Calculated properties

With hybrid DFT (HSE06), we obtain for TiOSe (Pmmn) a calculated smallest valence-to-conduction band separation at the same k-point of 1.82 eV.

Calculations on Hf2ON2 (P-3m1) with hybrid DFT (HSE06) yield a calculated smallest valence-to-conduction band separation at the same k-point of 3.09 eV.

With DFT (r2SCAN), we obtain for CsCoF4 (P4/mmm) a calculated smallest valence-to-conduction band separation at the same k-point of 1.32 eV.

With hybrid DFT (HSE06), we obtain for Bi2Ge7Te10 (R3m) a calculated smallest valence-to-conduction band separation at the same k-point of 0.31 eV.

With r2SCAN+D3, we obtain for Cd(OH)2 (Pmn21) a calculated smallest valence-to-conduction band separation at the same k-point of 2.38 eV.

Calculations on CrVO4-type vanadium(III) phosphate (Cmcm) with DFT (r2SCAN) yield a calculated smallest valence-to-conduction band separation at the same k-point of 0.82 eV.

Calculations on Li2Mg2Mn3As4 (I-42m) with hybrid DFT (HSE06) yield a calculated smallest valence-to-conduction band separation at the same k-point of 1.75 eV.

With r2SCANh, we obtain for SrZnOSe (P63mc) a calculated smallest valence-to-conduction band separation at the same k-point of 3.27 eV, a density ρ of 5.00 g/cm^3 and an E_hull (compound itself excluded from the hull) of 10 meV atom⁻¹.